First-principles data

1. rhombohedral BaTiO3 [R3m], Y on Ba's site, with the pure elements as reservoirs: HSE (remark: not converged with the cell's size; a hybrid suits this metal reservoir poorly; not checked against measurements) formation energy with Fermi level at valence band top (charge 0) -0.20 eV
2. BiSbTe$_3$ [No. 10], calcium-on-bismuth substitution ($\mathrm{Ca_{Bi}}$), alloy with ordered site occupancies, growth conditions best suited to forming the defect, μ_Ca − μ_Ca(elemental) = -3.83 eV, μ_Bi − μ_Bi(elemental) = -0.67 eV: r2SCAN+rVV10 with HSE06 band edges (remark: an unsure finite-size correction; not checked against measurements) formation energy with Fermi level at valence band top (charge -1) 0.50 eV, formation energy with Fermi level in mid gap 0.20 eV
3. B-Ta$_2$O$_5$, cobalt at an interstitial site ($\mathrm{Co_{i}}$), optimal growth conditions for doping, Co at 0 eV on a chemical-potential scale where the pure element is 0: r2SCAN with HSE06 band edges (remark: a lower state may be missing; not checked against measurements) formation energy with Fermi level at valence band top (charge +4) -8.64 eV, formation energy with Fermi level at valence band top (charge +3) -7.75 eV, formation energy with Fermi level at valence band top (charge +2) -5.56 eV, formation energy with Fermi level at valence band top (charge +1) -2.37 eV, formation energy with Fermi level in mid gap -0.82 eV
4. ordered Mg$_{0.75}$Cd$_{0.25}$Te [No. 215], zirconium-on-magnesium substitution ($\mathrm{Zr_{Mg}}$), alloy with ordered site occupancies, growth conditions best suited to forming the defect, μ_Zr − μ_Zr(elemental) = -1.17 eV, μ_Mg − μ_Mg(elemental) = -1.02 eV: r2SCAN+rVV10 with HSE06 band edges (remark: not checked against measurements) formation energy with Fermi level at valence band top (charge +2) -0.96 eV, formation energy with Fermi level at valence band top (charge +1) 0.22 eV, formation energy with Fermi level at valence band top (charge 0) 2.17 eV, formation energy with Fermi level at valence band top (charge -1) 4.98 eV, formation energy with Fermi level at valence band top (charge -2) 8.10 eV, formation energy with Fermi level in mid gap 1.59 eV
5. cubic SrTiO$_3$ [No. 221], tungsten at an interstitial site ($\mathrm{W_{i}}$), using elemental reference phases for the atomic chemical potentials: HSE (remark: a lower state may be missing; a hybrid suits this metal reservoir poorly; not checked against measurements) formation energy with Fermi level at valence band top (charge +3) -1.27 eV
6. ordered ZnSe$_{0.25}$S$_{0.75}$ [No. 215], carbon at an interstitial site ($\mathrm{C_{i}}$), chemically ordered alloy, growth conditions giving the lowest formation energy, Δμ(C) = 0 eV with respect to elemental C: r2SCAN with HSE06 band edges (remark: a lower state may be missing; not checked against measurements) formation energy with Fermi level at valence band top (charge +2) 3.46 eV, formation energy with Fermi level at valence band top (charge +1) 3.85 eV, formation energy with Fermi level at valence band top (charge 0) 5.00 eV, formation energy with Fermi level at valence band top (charge -1) 7.31 eV, formation energy with Fermi level at valence band top (charge -2) 10.54 eV, formation energy with Fermi level in mid gap 5.00 eV
7. alpha-BeO, tantalum at an interstitial site ($\mathrm{Ta_{i}}$), optimal growth conditions for doping, Ta at 0 eV on a chemical-potential scale where the pure element is 0: r2SCAN with HSE06 band edges (remark: a lower state may be missing; not converged with the cell's size; not checked against measurements) formation energy with Fermi level at valence band top (charge -2) 30.72 eV
8. cristobalite-like GeSe$_2$ [No. 122], carbon-on-selenium substitution ($\mathrm{C_{Se}}$), using elemental reference phases for the atomic chemical potentials: HSE (remark: not checked against measurements) formation energy with Fermi level at valence band top (charge +2) 3.69 eV, formation energy with Fermi level at valence band top (charge +1) 3.77 eV
9. ordered In$_{0.25}$Al$_{0.75}$P [No. 215], chlorine at an interstitial site ($\mathrm{Cl_{i}}$), chemically ordered alloy, growth conditions giving the lowest formation energy, Δμ(Cl) = -1.88 eV with respect to elemental Cl: r2SCAN with HSE06 band edges (remark: a lower state may be missing; the guest may have taken a host atom's site; an unsure finite-size correction; not checked against measurements) formation energy with Fermi level at valence band top (charge +3) 2.42 eV
10. luzonite Ga$_{0.75}$Al$_{0.25}$As, scandium-on-aluminum substitution ($\mathrm{Sc_{Al}}$), alloy with ordered site occupancies, growth conditions best suited to forming the defect, μ_Sc − μ_Sc(elemental) = -3.19 eV, μ_Al − μ_Al(elemental) = -1.25 eV: r2SCAN with HSE06 band edges (remark: not checked against measurements) formation energy with Fermi level at valence band top (charge 0) 1.64 eV, formation energy with Fermi level at valence band top (charge -1) 3.66 eV, formation energy with Fermi level in mid gap 1.64 eV
11. B1 PbSe, phosphorus-on-lead substitution ($\mathrm{P_{Pb}}$), dopant-favourable growth limit, (Δμ_P, Δμ_Pb) = (0, -0.97) eV with respect to the elements: r2SCAN+rVV10 with HSE06 band edges (remark: not checked against measurements) formation energy with Fermi level at valence band top (charge +1) 0.93 eV, formation energy with Fermi level at valence band top (charge -1) 2.90 eV, formation energy with Fermi level in mid gap 1.29 eV
12. ordered Mg$_{0.25}$Zn$_{0.75}$Se [No. 215], erbium-on-zinc substitution ($\mathrm{Er_{Zn}}$), alloy with ordered site occupancies, growth conditions best suited to forming the defect, μ_Er − μ_Er(elemental) = -2.82 eV, μ_Zn − μ_Zn(elemental) = 0 eV: r2SCAN with HSE06 band edges + a hydrogenic model with r2SCAN's band mass (remark: the guest's 4f shell is frozen; not checked against measurements) formation energy with Fermi level at valence band top (charge 0) 2.08 eV
13. cubic GaP, rhenium-on-gallium substitution ($\mathrm{Re_{Ga}}$), dopant-favourable growth limit, (Δμ_Re, Δμ_Ga) = (-0.13, -0.39) eV with respect to the elements: r2SCAN with HSE06 band edges (remark: the defect may not keep this charge in a larger cell; not checked against measurements) formation energy with Fermi level at valence band top (charge -3) 8.93 eV
14. ordered Mg$_{0.5}$Zn$_{0.5}$Se [No. 115], nitrogen at an interstitial site ($\mathrm{N_{i}}$), chemically ordered alloy, growth conditions giving the lowest formation energy, Δμ(N) = -1.03 eV with respect to elemental N: r2SCAN+rVV10 with HSE06 band edges (remark: a lower state may be missing; an unsure finite-size correction; not checked against measurements) formation energy with Fermi level at valence band top (charge +3) 4.05 eV, formation energy with Fermi level at valence band top (charge -3) 12.29 eV
15. CuAu-I Ga$_{0.5}$Al$_{0.5}$As, vanadium-on-aluminum substitution, alloy with ordered site occupancies, growth conditions best suited to forming the defect, μ_V − μ_V(elemental) = -1.33 eV, μ_Al − μ_Al(elemental) = -1.25 eV: r2SCAN with HSE06 band edges (remark: not checked against measurements) formation energy with Fermi level at valence band top (charge +2) 1.52 eV, formation energy with Fermi level at valence band top (charge +1) 1.21 eV, formation energy with Fermi level at valence band top (charge 0) 1.20 eV, formation energy with Fermi level at valence band top (charge -1) 2.79 eV, formation energy with Fermi level at valence band top (charge -2) 5.24 eV, formation energy with Fermi level in mid gap 1.20 eV
16. zinc-blende ZnS, ruthenium at an interstitial site ($\mathrm{Ru_{i}}$), optimal growth conditions for doping, Ru at 0 eV on a chemical-potential scale where the pure element is 0: r2SCAN with HSE06 band edges (remark: a lower state may be missing; an unsure finite-size correction; not checked against measurements) formation energy with Fermi level at valence band top (charge +3) 1.26 eV
17. bixbyite In$_2$O$_3$ [No. 206], calcium-on-indium substitution ($\mathrm{Ca_{In}}$), Wyckoff 24d, CN = 6 (O), d$_{avg}$ = 2.19 Å, optimal growth conditions for incorporation, μ_Ca = μ_Ca(element) + (-5.47 eV), μ_In = μ_In(element) + (-2.98 eV): r2SCAN with HSE06 band edges (remark: not checked against measurements) formation energy with Fermi level at valence band top (charge +1) 1.13 eV
18. orthorhombic SrBi$_2$Ta$_2$O$_9$ [No. 36], copper-on-bismuth substitution ($\mathrm{Cu_{Bi}}$), using elemental reference phases for the atomic chemical potentials: HSE (remark: not checked against measurements) formation energy with Fermi level at valence band top (charge -2) 7.11 eV
19. YAl$_3$N$_4$ [No. 8], silver-on-aluminum substitution ($\mathrm{Ag_{Al}}$), ordered compound, not a random alloy, Wyckoff site 2a, 4 × N at d$_{avg}$ = 1.96 Å, Δμ$_i$ = 0 for every element i (relative to the pure element): HSE (remark: not checked against measurements) formation energy with Fermi level at valence band top (charge -2) 8.93 eV
20. ferroelectric LiTaO$_3$ [No. 161], platinum-on-tantalum substitution ($\mathrm{Pt_{Ta}}$), dopant-favourable growth limit, (Δμ_Pt, Δμ_Ta) = (-0.04, -8.51) eV with respect to the elements: r2SCAN with HSE06 band edges (remark: not checked against measurements) formation energy with Fermi level at valence band top (charge -3) 12.48 eV, formation energy with Fermi level in mid gap 1.04 eV
21. galena (PbS) [No. 225], ruthenium-on-lead substitution ($\mathrm{Ru_{Pb}}$), dopant-favourable growth limit, (Δμ_Ru, Δμ_Pb) = (0, -0.23) eV with respect to the elements: r2SCAN+rVV10 with HSE06 band edges (remark: not checked against measurements) formation energy with Fermi level at valence band top (charge +3) 1.61 eV, formation energy with Fermi level at valence band top (charge +2) 1.64 eV, formation energy with Fermi level at valence band top (charge +1) 1.86 eV, formation energy with Fermi level at valence band top (charge 0) 2.44 eV, formation energy with Fermi level at valence band top (charge -1) 3.63 eV, formation energy with Fermi level at valence band top (charge -2) 4.35 eV
22. zinc-blende GaSb [No. 216], nickel at an interstitial site ($\mathrm{Ni_{i}}$), optimal growth conditions for doping, Ni at -0.53 eV on a chemical-potential scale where the pure element is 0: r2SCAN+rVV10 with HSE06 band edges (remark: an unsure finite-size correction; a lower state may be missing; not checked against measurements) formation energy with Fermi level at valence band top (charge -1) 3.46 eV, formation energy with Fermi level at valence band top (charge -2) 4.58 eV
23. rhombohedral Sb2Te3 [R-3m], Nb on Sb's site, in the growth that favours it most, with chemical potentials relative to the elements of -1.31 eV for Nb and -0.07 eV for Sb: r2SCAN+rVV10 with HSE06 band edges (remark: an unsure finite-size correction; a lower state may be missing; the defect may not keep this charge in a larger cell; not checked against measurements) formation energy with Fermi level at valence band top (charge -2) 2.48 eV
24. InAlP2 [P-4m2], Sb on Al's site, in the growth that favours it most, with chemical potentials relative to the elements of 0 eV for Sb and -1.49 eV for Al: r2SCAN with HSE06 band edges (remark: not checked against measurements) formation energy with Fermi level at valence band top (charge +2) -0.35 eV, formation energy with Fermi level at valence band top (charge +1) 0.51 eV, formation energy with Fermi level at valence band top (charge 0) 1.79 eV, formation energy with Fermi level at valence band top (charge -1) 3.89 eV, formation energy with Fermi level at valence band top (charge -2) 6.28 eV, formation energy with Fermi level in mid gap 1.65 eV
25. ordered Hf$_{0.5}$Zr$_{0.5}$O$_2$ [No. 4], tantalum-on-hafnium substitution ($\mathrm{Ta_{Hf}}$), alloy with ordered site occupancies, growth conditions best suited to forming the defect, μ_Ta − μ_Ta(elemental) = -0.09 eV, μ_Hf − μ_Hf(elemental) = -2.83 eV: r2SCAN with HSE06 band edges (remark: an unsure finite-size correction; not checked against measurements) formation energy with Fermi level at valence band top (charge -5) 26.13 eV
26. CdI2-type HfS$_2$, bismuth-on-hafnium substitution ($\mathrm{Bi_{Hf}}$), dopant-favourable growth limit, (Δμ_Bi, Δμ_Hf) = (-0.9, -5.1) eV with respect to the elements: r2SCAN+rVV10 with HSE06 band edges (remark: not checked against measurements) formation energy with Fermi level at valence band top (charge -1) 1.60 eV, formation energy with Fermi level in mid gap 0.67 eV
27. ferroelectric LiNbO$_3$ [No. 161], chlorine at an interstitial site ($\mathrm{Cl_{i}}$), using elemental reference phases for the atomic chemical potentials: HSE (remark: a lower state may be missing; the guest may have taken a host atom's site; an unsure finite-size correction; not checked against measurements) formation energy with Fermi level at valence band top (charge +5) -5.94 eV
28. Si$_2$CN$_4$ [No. 41], niobium-on-silicon substitution ($\mathrm{Nb_{Si}}$), Δμ_Nb = -2.85 eV, Δμ_Si = -2.98 eV, relative to the elemental phases: r2SCAN with HSE06 band edges (remark: the host itself is unstable; the chemical potentials are unsure; not converged with the cell's size; not checked against measurements) formation energy with Fermi level at valence band top (charge +1) -0.56 eV, formation energy with Fermi level at valence band top (charge 0) 2.22 eV, formation energy with Fermi level at valence band top (charge -1) 6.34 eV, formation energy with Fermi level at valence band top (charge -2) 11.28 eV, formation energy with Fermi level in mid gap 2.22 eV
29. ordered InAs$_{0.25}$P$_{0.75}$ [No. 215], palladium at an interstitial site ($\mathrm{Pd_{i}}$), chemically ordered alloy, growth conditions giving the lowest formation energy, Δμ(Pd) = -0.83 eV with respect to elemental Pd: r2SCAN+rVV10 with HSE06 band edges (remark: a lower state may be missing; not checked against measurements) formation energy with Fermi level at valence band top (charge +1) 1.37 eV, formation energy with Fermi level at valence band top (charge 0) 1.58 eV, formation energy with Fermi level in mid gap 1.58 eV
30. Ta3N5 [Cmcm], Se on N's site, on the 8f site with 3 Ta neighbours at a mean 2.01 Å, with chemical potentials relative to the elements of -0.68 eV for Se and -1.02 eV for N: r2SCAN with HSE06 band edges (remark: not checked against measurements) formation energy with Fermi level at valence band top (charge +4) -1.68 eV, formation energy with Fermi level at valence band top (charge +3) -1.57 eV, formation energy with Fermi level at valence band top (charge +2) -0.22 eV, formation energy with Fermi level at valence band top (charge +1) 0.40 eV, formation energy with Fermi level in mid gap 1.54 eV
31. rhombohedral Bi$_2$Se$_3$ [No. 166], oxygen at an interstitial site ($\mathrm{O_{i}}$), optimal growth conditions for doping, O at -1.69 eV on a chemical-potential scale where the pure element is 0: r2SCAN+rVV10 with HSE06 band edges (remark: a lower state may be missing; not checked against measurements) formation energy with Fermi level at valence band top (charge 0) 1.50 eV, formation energy with Fermi level at valence band top (charge -2) 2.48 eV, formation energy with Fermi level in mid gap 1.50 eV